Relaxed structures from a DFT study of these cases:
- O on C's site with added H near the interface of SiO2 on the polar faces of 4H-SiC
- O on C's site near the interface of SiO2 on the polar faces of 4H-SiC

They can include metastable forms and reference structures, such as a clean host or a free molecule. Learned potentials proposed many of the starting structures, and made any amorphous part.

A periodic cell (C90H8O64Si120, charge +1, net moment 1 μB), relaxed in HSE06:
282
Lattice="11.0972 0 0 -0.4268 11.089 0 -0.8096 0.6209 25.9901" pbc="T T T"
C 4.065 4.624 0.519
C 3.172 7.614 0.638
C 7.97 1.038 0.741
C 4.939 1.625 0.66
C 0.975 5.291 0.734
C 6.16 6.853 0.713
C 8.278 9.022 0.709
C 10.857 0.104 0.778
C 1.893 2.372 0.776
C 10.021 3.042 0.805
C 7.038 3.881 0.79
C 9.19 6.059 0.815
C 0.188 8.279 0.816
C 5.311 9.807 0.791
C 2.323 10.551 0.772
Si 3.634 2.888 1.242
Si 2.756 5.841 1.179
Si 5.741 5.119 1.3
Si 4.88 8.075 1.336
Si 7.04 10.317 1.274
Si 1.465 0.651 1.389
Si 6.603 2.166 1.357
Si 0.614 3.57 1.396
Si 8.744 4.31 1.397
Si -0.22 6.575 1.445
Si 7.859 7.312 1.352
Si 1.9 8.808 1.35
Si 9.986 9.49 1.381
Si 4.039 11.033 1.367
Si 9.64 1.355 1.506
C 2.756 5.83 3.136
C 6.601 2.141 3.245
C 3.627 2.887 3.174
C 5.734 5.1 3.204
C 7.882 7.308 3.239
C 4.883 8.06 3.222
C 1.91 8.793 3.24
C 7.041 10.301 3.195
C 4.041 11.025 3.249
C 1.476 0.657 3.271
C 9.61 1.377 3.341
C 0.628 3.599 3.277
C 8.743 4.348 3.272
C -0.215 6.561 3.3
C 10.006 9.51 3.266
Si 5.316 3.376 3.844
Si 2.351 4.113 3.829
Si 4.453 6.33 3.823
Si 6.598 8.56 3.831
Si 6.179 0.416 3.856
Si 3.192 1.169 3.858
Si 0.218 1.885 3.924
Si 8.307 2.623 3.887
Si 10.452 4.834 3.896
Si 7.443 5.584 3.854
Si 1.503 7.06 3.854
Si 9.587 7.793 3.888
Si 3.612 9.294 3.861
Si 0.624 10.015 3.881
Si 8.733 10.739 3.897
C 7.446 5.584 5.749
C 4.458 6.33 5.73
C 6.595 8.553 5.734
C 6.179 0.403 5.751
C 3.193 1.16 5.768
C 0.21 1.888 5.799
C 8.309 2.622 5.77
C 5.321 3.367 5.751
C 2.357 4.108 5.753
C 10.451 4.838 5.778
C 1.5 7.06 5.753
C 9.59 7.797 5.773
C 3.613 9.288 5.758
C 0.628 10.02 5.779
C 8.731 10.744 5.78
Si 1.487 0.659 6.4
Si 9.589 1.384 6.378
Si 6.602 2.124 6.353
Si 3.628 2.874 6.394
Si 0.648 3.617 6.384
Si 8.734 4.352 6.367
Si 5.733 5.102 6.356
Si 2.769 5.833 6.386
Si -0.211 6.569 6.369
Si 7.869 7.317 6.356
Si 4.891 8.052 6.362
Si 1.912 8.786 6.384
Si 10.017 9.521 6.394
Si 7.024 10.263 6.385
Si 4.045 11.006 6.366
C 6.607 2.111 8.247
C 5.724 5.101 8.246
C -0.209 6.576 8.247
C 7.864 7.324 8.234
C 1.487 0.668 8.295
C 9.591 1.383 8.253
C 3.645 2.852 8.339
C 0.656 3.62 8.266
C 8.734 4.349 8.251
C 2.764 5.828 8.287
C 4.89 8.047 8.261
C 1.913 8.79 8.279
C 10.017 9.529 8.281
C 7.023 10.267 8.281
C 4.047 10.993 8.275
Si 4.936 1.597 8.843
Si 10.045 3.099 8.847
Si 6.993 3.852 8.817
Si 9.165 6.111 8.819
Si 7.9 0.898 8.901
Si 1.914 2.394 8.94
Si 4.036 4.602 8.934
Si 1.052 5.343 8.914
Si 6.168 6.82 8.884
Si 3.191 7.558 8.915
Si 0.201 8.296 8.896
Si 8.305 9.034 8.897
Si 5.325 9.755 8.906
Si 2.333 10.517 8.897
Si -0.656 11.258 8.904
O 5.167 1.369 10.647
C 10.03 3.094 10.707
C 6.935 3.816 10.669
C 9.149 6.116 10.666
C 7.899 0.905 10.816
C 1.869 2.425 10.844
C 4.013 4.645 10.84
C 1.036 5.352 10.823
C 6.162 6.816 10.78
C 3.185 7.585 10.821
C 0.196 8.306 10.787
C 8.299 9.036 10.791
C 5.324 9.757 10.814
C 2.353 10.567 10.786
C -0.659 11.273 10.796
Si 8.71 4.349 11.08
Si 1.469 0.69 11.415
Si 6.665 2.144 11.424
Si 5.75 5.089 11.395
Si -0.27 6.568 11.398
Si 7.875 7.294 11.386
Si 1.897 8.817 11.415
Si 10.012 9.544 11.394
Si 7.033 10.262 11.439
Si 9.601 1.423 11.456
Si 0.568 3.643 11.471
Si 2.733 5.873 11.472
Si 4.899 8.04 11.464
Si 4.045 10.931 11.455
Si 3.407 3.086 11.675
C 8.705 4.347 12.801
C 1.46 0.693 13.263
C 6.563 2.173 13.323
C 5.789 5.089 13.262
C -0.306 6.542 13.297
C 7.882 7.272 13.278
C 1.864 8.822 13.282
C 10.002 9.565 13.259
C 7.008 10.283 13.321
C 4.018 11.026 13.349
C 9.563 1.458 13.427
C 0.525 3.642 13.415
C 2.754 5.887 13.376
C 4.906 8.066 13.398
C 3.512 2.98 13.574
Si 10.158 4.802 13.842
Si 7.607 5.442 13.787
Si 9.575 7.822 13.845
Si 8.33 2.888 13.853
Si 4.53 6.312 13.926
Si 1.395 7.102 13.903
Si 0.598 10.06 13.885
Si 8.717 10.778 13.93
Si 6.161 0.435 13.955
Si 3.137 1.166 13.966
Si 0.206 1.887 13.999
Si 5.317 3.433 13.966
Si 6.652 8.53 13.961
Si 3.541 9.227 14.019
Si 2.176 4.248 14.1
C 8.676 4.407 15.119
H 1.229 7.208 15.347
O 4.788 6.17 15.542
O 9.52 7.95 15.471
O 0.637 10.22 15.525
O 6.045 0.482 15.562
O 2.95 0.982 15.586
O 0.434 1.672 15.649
O 5.537 3.642 15.584
O 6.978 8.57 15.585
O 3.321 8.974 15.633
O 8.719 10.518 15.554
O 1.851 4.571 15.69
Si 8.473 9.01 16.13
Si 1.514 0.541 16.224
H 8.653 4.435 16.204
Si 5.162 4.919 16.514
Si 6.207 0.773 17.139
H 10.398 1.816 17.104
Si 2.356 5.179 17.114
O 2.442 6.79 17.082
Si 3.074 8.283 17.106
O 7.441 1.792 17.314
O 3.828 4.558 17.342
O 4.873 1.48 17.735
O 6.228 5.296 17.655
O 8.742 8.954 17.691
O 4.534 8.218 17.771
O 6.06 10.425 17.837
O 1.201 11.509 17.821
O 10.004 1.567 17.947
O 2.081 9.135 18.049
Si 8.592 2.172 18.387
O 1.498 4.65 18.371
O 8.69 3.795 18.506
Si 5.569 9.096 18.629
O 8.925 6.489 18.707
Si 8.375 7.997 18.939
Si 1.464 10.338 18.943
O 6.765 8.095 19.038
Si 4.527 2.234 19.135
O 2.966 2.624 19.255
Si 5.85 5.057 19.254
O 5.449 3.506 19.401
Si 8.673 5.085 19.488
Si 1.875 3.73 19.668
H 4.798 5.954 19.721
O 0.058 10.02 19.652
O 8.162 1.467 19.777
O 4.846 9.587 19.969
O 7.196 5.244 20.13
O 0.516 3.028 20.19
O 2.495 10.678 20.163
O 4.937 1.186 20.28
O 9.037 8.602 20.264
O 9.762 4.861 20.65
Si 4.045 10.787 20.667
Si 10.084 9.693 20.818
O 2.442 4.648 20.903
Si 8.668 1.17 21.277
Si -0.529 3.611 21.296
O 9.244 10.985 21.307
O 9.531 2.468 21.734
O 1.062 6.698 21.77
O -0.243 9.013 22.07
O 7.347 0.938 22.204
Si 1.652 5.246 22.191
O 4.515 10.692 22.213
O 0.4 4.227 22.492
Si 0.197 7.637 22.765
Si 5.626 11.526 23.064
O 9.979 6.789 23.226
O 2.526 5.494 23.531
O 5.231 1.562 23.852
O 8.839 4.457 24.132
O 1.146 7.925 24.052
O 4.118 3.693 24.243
O 9.767 2.026 24.339
O 5.077 5.984 24.329
O 3.938 8.176 24.287
O 6.68 8.237 24.303
O 6.169 10.641 24.29
O 2.629 1.577 24.387
O 2.393 10.113 24.356
O 8.715 10.371 24.357
O 0.005 11.238 24.354
Si 9.6 5.872 24.491
Si 3.681 5.167 24.619
Si 4.083 2.197 24.762
Si 5.321 7.506 24.833
Si 2.443 8.557 24.776
Si 7.317 9.667 24.841
Si 1.505 11.315 24.918
Si 9.638 11.621 24.903
Si 8.806 3.115 25.067
O -0.092 5.659 25.314
O 7.457 2.135 25.359
O 8.564 6.758 25.376
H 1.002 3.002 25.671
H 6.259 4.491 25.685
H -0.641 8.853 25.712
H 4.47 10.44 25.688

A periodic cell (C90H8O64Si120), relaxed in HSE06:
282
Lattice="11.0972 0 0 -0.4268 11.089 0 -0.8096 0.6209 25.9901" pbc="T T T"
C 4.067 4.624 0.517
C 3.174 7.614 0.636
C 7.973 1.038 0.737
C 4.941 1.625 0.657
C 0.977 5.291 0.733
C 6.163 6.853 0.709
C 8.28 9.021 0.705
C 10.86 0.103 0.775
C 1.895 2.372 0.772
C 10.024 3.043 0.802
C 7.041 3.882 0.785
C 9.192 6.059 0.812
C 0.189 8.279 0.812
C 5.313 9.807 0.787
C 2.325 10.55 0.769
Si 3.635 2.888 1.244
Si 2.759 5.841 1.182
Si 5.744 5.12 1.301
Si 4.883 8.075 1.337
Si 7.043 10.317 1.275
Si 1.467 0.651 1.39
Si 6.606 2.167 1.355
Si 0.617 3.57 1.397
Si 8.747 4.312 1.397
Si -0.218 6.575 1.446
Si 7.861 7.312 1.354
Si 1.901 8.808 1.351
Si 9.989 9.489 1.383
Si 4.042 11.033 1.367
Si 9.643 1.354 1.504
C 2.759 5.83 3.134
C 6.605 2.142 3.239
C 3.63 2.887 3.169
C 5.736 5.101 3.2
C 7.884 7.309 3.236
C 4.886 8.06 3.218
C 1.912 8.793 3.236
C 7.044 10.301 3.191
C 4.043 11.024 3.244
C 1.478 0.657 3.267
C 9.614 1.376 3.336
C 0.631 3.599 3.274
C 8.746 4.35 3.266
C -0.212 6.561 3.297
C 10.008 9.51 3.263
Si 5.318 3.377 3.844
Si 2.354 4.113 3.833
Si 4.456 6.33 3.827
Si 6.6 8.561 3.835
Si 6.182 0.416 3.855
Si 3.194 1.169 3.858
Si 0.222 1.885 3.925
Si 8.314 2.624 3.884
Si 10.456 4.834 3.898
Si 7.446 5.585 3.857
Si 1.506 7.06 3.858
Si 9.589 7.794 3.892
Si 3.614 9.292 3.861
Si 0.627 10.015 3.884
Si 8.735 10.74 3.9
C 6.182 0.404 5.742
C 5.324 3.368 5.744
C 7.449 5.585 5.747
C 4.46 6.33 5.729
C 6.597 8.555 5.733
C 3.614 9.283 5.749
C 3.195 1.16 5.76
C 0.214 1.888 5.796
C 8.319 2.625 5.757
C 2.36 4.108 5.75
C 10.456 4.839 5.775
C 1.503 7.059 5.752
C 9.592 7.797 5.772
C 0.63 10.019 5.777
C 8.733 10.745 5.778
Si 6.613 2.129 6.342
Si 1.491 0.66 6.405
Si 9.594 1.385 6.382
Si 3.631 2.873 6.401
Si 0.652 3.617 6.391
Si 8.739 4.353 6.37
Si 5.734 5.101 6.362
Si 2.773 5.83 6.395
Si -0.208 6.569 6.375
Si 7.87 7.318 6.362
Si 4.892 8.053 6.37
Si 1.915 8.785 6.389
Si 10.018 9.522 6.4
Si 7.024 10.266 6.392
Si 4.045 11.001 6.36
C 6.626 2.12 8.212
C 8.739 4.351 8.246
C 5.724 5.101 8.244
C -0.206 6.577 8.248
C 7.864 7.325 8.234
C 4.044 10.985 8.246
C 1.489 0.669 8.292
C 9.595 1.384 8.251
C 3.653 2.845 8.332
C 0.662 3.619 8.265
C 2.768 5.823 8.29
C 4.891 8.049 8.263
C 1.915 8.789 8.278
C 10.017 9.53 8.281
C 7.021 10.271 8.283
Si 4.963 1.584 8.808
Si 6.995 3.854 8.813
Si 9.166 6.112 8.822
Si 7.902 0.905 8.908
Si 10.05 3.1 8.853
Si 1.056 5.341 8.921
Si 6.166 6.819 8.89
Si 3.193 7.554 8.924
Si 0.203 8.297 8.902
Si 8.303 9.037 8.902
Si 5.319 9.763 8.921
Si 2.337 10.521 8.898
Si -0.652 11.26 8.91
Si 1.922 2.393 8.96
Si 4.039 4.589 8.956
O 5.321 1.27 10.483
C 10.029 3.1 10.707
C 6.936 3.821 10.662
C 9.149 6.117 10.667
C 7.912 0.914 10.821
C 1.035 5.352 10.824
C 6.156 6.817 10.783
C 3.183 7.577 10.824
C 0.196 8.306 10.788
C 8.294 9.037 10.792
C 5.303 9.772 10.828
C 2.348 10.569 10.781
C -0.658 11.273 10.797
C 1.859 2.434 10.852
C 4.007 4.612 10.855
Si 8.705 4.347 11.079
Si 1.474 0.701 11.412
Si 6.631 2.145 11.409
Si 5.735 5.079 11.392
Si -0.268 6.568 11.398
Si 7.869 7.293 11.385
Si 1.905 8.822 11.412
Si 10.011 9.546 11.393
Si 7.022 10.271 11.434
Si 9.603 1.425 11.454
Si 0.58 3.638 11.47
Si 2.743 5.845 11.473
Si 4.893 8.053 11.465
Si 4.024 11.022 11.464
Si 3.52 2.92 11.692
C 8.701 4.347 12.8
C 1.464 0.696 13.266
C 6.56 2.172 13.327
C 5.785 5.085 13.264
C -0.306 6.543 13.297
C 7.88 7.272 13.278
C 1.867 8.826 13.281
C 10.002 9.566 13.259
C 7.008 10.285 13.322
C 9.565 1.459 13.426
C 0.521 3.645 13.417
C 2.75 5.888 13.377
C 4.904 8.065 13.401
C 4.019 11.02 13.377
C 3.489 3.003 13.634
Si 8.323 2.885 13.848
Si 10.156 4.8 13.838
Si 7.601 5.44 13.784
Si 9.575 7.822 13.842
Si 4.525 6.309 13.92
Si 1.399 7.105 13.897
Si 0.601 10.064 13.88
Si 8.715 10.781 13.924
Si 6.158 0.437 13.956
Si 3.147 1.181 13.974
Si 0.208 1.891 13.995
Si 5.301 3.426 13.97
Si 6.648 8.532 13.956
Si 3.546 9.235 14.018
Si 2.173 4.248 14.107
C 8.675 4.409 15.116
H 1.234 7.215 15.342
O 4.776 6.17 15.543
O 9.517 7.951 15.471
O 0.627 10.214 15.526
O 6.06 0.483 15.57
O 2.947 0.965 15.598
O 5.56 3.645 15.592
O 6.975 8.573 15.586
O 3.317 8.967 15.636
O 8.718 10.522 15.553
O 0.427 1.669 15.652
O 1.809 4.6 15.697
Si 8.47 9.013 16.12
Si 1.508 0.536 16.217
H 8.652 4.439 16.201
Si 5.154 4.917 16.507
Si 6.208 0.781 17.138
H 10.393 1.802 17.087
Si 2.346 5.184 17.109
O 2.443 6.794 17.106
Si 3.073 8.285 17.104
O 7.438 1.803 17.327
O 3.816 4.548 17.332
O 4.873 1.485 17.742
O 6.209 5.305 17.661
O 8.737 8.958 17.687
O 4.532 8.229 17.778
O 1.187 11.508 17.821
O 10.008 1.585 17.945
O 6.062 10.439 17.853
O 2.084 9.137 18.058
Si 8.595 2.182 18.386
O 1.498 4.659 18.382
O 8.685 3.803 18.52
Si 5.567 9.107 18.632
O 8.92 6.498 18.718
Si 8.371 8.008 18.936
Si 1.463 10.343 18.938
O 6.762 8.105 19.047
Si 4.522 2.24 19.136
O 2.959 2.623 19.263
Si 5.836 5.067 19.254
O 5.437 3.516 19.412
Si 8.662 5.095 19.496
Si 1.872 3.735 19.669
H 4.785 5.962 19.729
O 0.061 10.022 19.66
O 8.172 1.473 19.779
O 4.847 9.595 19.976
O 7.182 5.254 20.133
O 0.509 3.038 20.197
O 2.492 10.688 20.163
O 4.934 1.196 20.287
O 9.033 8.612 20.264
O 9.748 4.87 20.663
Si 4.041 10.795 20.667
Si 10.084 9.698 20.819
O 2.442 4.645 20.912
Si 8.671 1.175 21.278
Si -0.535 3.621 21.3
O 9.249 10.992 21.314
O 9.528 2.475 21.741
O 1.062 6.701 21.771
O -0.247 9.014 22.072
O 7.347 0.941 22.202
Si 1.651 5.248 22.195
O 4.51 10.699 22.216
O 0.395 4.235 22.498
Si 0.197 7.638 22.765
Si 5.626 11.53 23.062
O 9.979 6.79 23.225
O 2.525 5.498 23.534
O 5.236 1.57 23.852
O 8.843 4.456 24.129
O 1.145 7.927 24.051
O 4.112 3.694 24.239
O 9.772 2.026 24.337
O 5.077 5.985 24.325
O 3.938 8.175 24.284
O 6.679 8.239 24.299
O 6.17 10.642 24.285
O 0.007 11.238 24.35
O 2.634 1.574 24.382
O 2.393 10.111 24.352
O 8.715 10.373 24.354
Si 9.601 5.872 24.491
Si 3.68 5.168 24.622
Si 4.084 2.199 24.762
Si 5.322 7.506 24.833
Si 2.444 8.556 24.777
Si 7.318 9.668 24.841
Si 1.506 11.314 24.918
Si 9.64 11.621 24.903
Si 8.811 3.115 25.067
O -0.089 5.663 25.312
O 7.462 2.135 25.354
O 8.563 6.758 25.372
H 1.003 3.002 25.668
H 6.262 4.493 25.681
H -0.64 8.853 25.709
H 4.473 10.439 25.685

A periodic cell (C90H8O64Si120), relaxed in HSE06:
282
Lattice="11.0972 0 0 -0.4268 11.089 0 -0.8096 0.6209 25.9901" pbc="T T T"
C 4.083 4.64 0.514
C 3.192 7.631 0.637
C 7.991 1.053 0.735
C 4.958 1.641 0.656
C 0.995 5.306 0.731
C 6.179 6.871 0.709
C 8.299 9.038 0.706
C 10.879 0.117 0.773
C 1.913 2.386 0.77
C 10.042 3.058 0.798
C 7.058 3.899 0.78
C 9.211 6.078 0.807
C 0.21 8.297 0.814
C 5.33 9.825 0.789
C 2.343 10.566 0.77
Si 3.652 2.904 1.244
Si 2.776 5.858 1.182
Si 5.761 5.137 1.298
Si 4.899 8.095 1.34
Si 7.06 10.334 1.275
Si 1.487 0.667 1.392
Si 6.624 2.183 1.352
Si 0.635 3.585 1.395
Si 8.765 4.331 1.388
Si -0.199 6.592 1.444
Si 7.879 7.329 1.352
Si 1.922 8.826 1.357
Si 10.008 9.506 1.384
Si 4.059 11.05 1.37
Si 9.663 1.369 1.5
C 2.778 5.849 3.133
C 6.626 2.161 3.235
C 3.649 2.904 3.167
C 5.754 5.122 3.195
C 7.903 7.328 3.233
C 4.902 8.083 3.222
C 1.935 8.813 3.244
C 7.063 10.319 3.191
C 4.063 11.045 3.246
C 1.501 0.673 3.269
C 9.639 1.39 3.328
C 0.652 3.615 3.27
C 8.769 4.372 3.254
C -0.191 6.581 3.295
C 10.028 9.527 3.264
Si 5.337 3.397 3.838
Si 2.375 4.131 3.832
Si 7.465 5.603 3.849
Si 4.474 6.352 3.826
Si 6.617 8.579 3.834
Si 6.199 0.435 3.856
Si 3.216 1.187 3.866
Si 0.245 1.901 3.922
Si 8.342 2.645 3.865
Si 10.479 4.853 3.889
Si 1.527 7.08 3.859
Si 9.608 7.811 3.89
Si 3.635 9.32 3.876
Si 0.647 10.033 3.888
Si 8.754 10.756 3.897
C 6.202 0.428 5.742
C 8.358 2.648 5.726
C 5.345 3.391 5.732
C 2.385 4.127 5.746
C 7.469 5.603 5.739
C 4.477 6.358 5.729
C 6.613 8.572 5.732
C 3.217 1.181 5.769
C 0.242 1.902 5.792
C 10.484 4.859 5.764
C 1.526 7.082 5.755
C 9.61 7.813 5.771
C 3.636 9.324 5.773
C 0.649 10.036 5.782
C 8.75 10.76 5.776
Si 6.65 2.158 6.312
Si 8.768 4.372 6.348
Si 5.75 5.123 6.349
Si 1.517 0.674 6.412
Si 9.618 1.404 6.364
Si 3.66 2.89 6.409
Si 0.678 3.633 6.381
Si 2.792 5.848 6.392
Si -0.185 6.587 6.369
Si 7.886 7.335 6.356
Si 4.907 8.081 6.377
Si 1.937 8.808 6.398
Si 10.034 9.537 6.398
Si 7.037 10.284 6.387
Si 4.074 11.051 6.411
C 6.708 2.168 8.14
C 9.627 1.396 8.232
C 8.779 4.38 8.221
C 5.738 5.127 8.23
C -0.186 6.592 8.244
C 7.874 7.34 8.23
C 1.512 0.673 8.306
C 3.68 2.869 8.323
C 0.684 3.628 8.258
C 2.784 5.84 8.294
C 4.9 8.082 8.277
C 1.934 8.81 8.29
C 10.027 9.539 8.282
C 7.027 10.285 8.277
C 4.079 11.064 8.321
Si 10.068 3.112 8.832
Si 7.039 3.892 8.771
Si 9.185 6.131 8.812
Si 7.926 0.924 8.861
Si 5.103 1.707 8.945
Si 1.95 2.401 8.94
Si 4.053 4.59 8.932
Si 1.07 5.348 8.913
Si 6.171 6.842 8.882
Si 3.203 7.567 8.924
Si 0.215 8.308 8.902
Si 8.304 9.052 8.895
Si 5.314 9.81 8.937
Si 2.367 10.537 8.934
Si -0.638 11.268 8.902
C 6.978 3.883 10.615
C 10.021 3.095 10.69
C 9.148 6.126 10.658
C 7.888 0.908 10.765
C 1.831 2.404 10.845
C 1.033 5.335 10.823
C 6.135 6.836 10.78
C 3.177 7.544 10.833
C 0.163 8.281 10.792
C 8.262 9.043 10.788
C 2.266 10.48 10.823
C -0.695 11.264 10.792
C 4.021 4.526 10.851
C 5.252 9.845 10.853
Si 8.71 4.361 11.059
Si 6.544 2.147 11.183
Si 1.423 0.657 11.421
Si 9.563 1.423 11.431
O 4.312 1.493 11.44
Si 5.752 5.079 11.374
Si -0.284 6.551 11.398
Si 7.858 7.295 11.379
Si 1.853 8.758 11.433
Si 9.982 9.534 11.389
Si 6.995 10.293 11.428
Si 0.546 3.623 11.459
Si 2.744 5.813 11.47
Si 4.872 8.069 11.478
Si 3.425 2.892 11.642
Si 3.872 10.916 11.618
C 8.691 4.337 12.78
C 6.516 2.152 13.221
C 5.778 5.069 13.246
C 1.433 0.664 13.278
C -0.329 6.511 13.3
C 7.863 7.258 13.274
C 1.835 8.769 13.31
C 9.978 9.546 13.257
C 6.984 10.274 13.314
C 9.532 1.443 13.402
C 0.506 3.617 13.415
C 2.74 5.842 13.373
C 4.883 8.037 13.417
C 3.956 10.912 13.497
C 3.49 2.939 13.551
Si 8.27 2.858 13.786
Si 10.129 4.768 13.837
Si 7.589 5.421 13.77
Si 9.556 7.8 13.839
Si 6.127 0.427 13.93
Si 5.302 3.398 13.922
Si 4.519 6.275 13.916
Si 1.373 7.05 13.909
Si 0.575 10.027 13.892
Si 8.688 10.767 13.913
Si 3.107 1.129 14.01
Si 0.168 1.861 13.993
Si 6.631 8.518 13.954
Si 2.17 4.202 14.09
Si 3.509 9.167 14.082
C 8.634 4.365 15.095
H 1.222 7.115 15.359
O 6.086 0.53 15.548
O 4.761 6.122 15.54
O 9.505 7.936 15.468
O 0.62 10.193 15.537
O 8.706 10.511 15.544
O 2.892 1.012 15.633
O 5.521 3.596 15.552
O 6.965 8.564 15.583
O 0.367 1.635 15.653
O 1.875 4.503 15.69
O 3.276 8.887 15.686
Si 8.462 9.003 16.117
Si 1.464 0.522 16.235
H 8.599 4.383 16.18
Si 5.157 4.864 16.491
Si 6.202 0.771 17.127
H 10.364 1.774 17.076
Si 2.362 5.111 17.116
O 2.422 6.722 17.134
Si 3.043 8.217 17.153
O 7.432 1.784 17.35
O 3.838 4.503 17.353
O 6.231 5.244 17.63
O 4.867 1.476 17.732
O 8.74 8.954 17.682
O 4.505 8.174 17.819
O 6.02 10.406 17.814
O 1.173 11.472 17.833
O 10.005 1.563 17.947
O 2.049 9.078 18.093
Si 8.597 2.169 18.395
O 1.492 4.575 18.365
O 8.703 3.791 18.512
Si 5.557 9.079 18.627
O 8.935 6.494 18.716
Si 8.376 8.002 18.931
O 6.766 8.087 19.023
Si 1.456 10.312 18.955
Si 4.531 2.216 19.138
Si 5.851 5.037 19.23
O 2.967 2.584 19.291
O 5.445 3.491 19.421
Si 8.677 5.084 19.486
Si 1.872 3.693 19.68
H 4.802 5.944 19.686
O 0.053 10.018 19.679
O 8.179 1.471 19.792
O 4.866 9.573 19.985
O 7.193 5.239 20.112
O 0.512 3.003 20.219
O 2.504 10.66 20.162
O 4.956 1.164 20.275
O 9.021 8.613 20.265
O 9.763 4.859 20.653
Si 4.053 10.771 20.67
Si 10.073 9.693 20.833
O 2.437 4.637 20.899
Si 8.671 1.175 21.293
Si -0.531 3.613 21.31
O 9.244 10.987 21.331
O 9.526 2.476 21.757
O 1.078 6.704 21.767
O -0.248 9.011 22.079
O 7.345 0.943 22.208
Si 1.66 5.247 22.189
O 4.517 10.689 22.22
O 0.401 4.239 22.499
Si 0.214 7.639 22.767
Si 5.627 11.528 23.068
O 9.998 6.788 23.22
O 2.541 5.496 23.523
O 5.236 1.569 23.85
O 1.167 7.934 24.047
O 8.855 4.469 24.128
O 4.139 3.707 24.239
O 9.791 2.041 24.339
O 5.09 6.003 24.321
O 3.955 8.194 24.283
O 6.697 8.252 24.299
O 6.178 10.65 24.293
O 0.023 11.248 24.349
O 2.642 1.594 24.384
O 2.406 10.127 24.351
O 8.727 10.391 24.352
Si 9.618 5.882 24.492
Si 3.697 5.18 24.618
Si 4.095 2.212 24.765
Si 5.337 7.523 24.833
Si 2.461 8.573 24.777
Si 7.334 9.682 24.843
Si 1.521 11.329 24.92
Si 9.657 11.635 24.903
Si 8.826 3.128 25.066
O 7.477 2.149 25.349
O -0.071 5.675 25.311
O 8.587 6.779 25.367
H 1.021 3.014 25.667
H 6.276 4.509 25.676
H -0.615 8.874 25.71
H 4.488 10.456 25.687
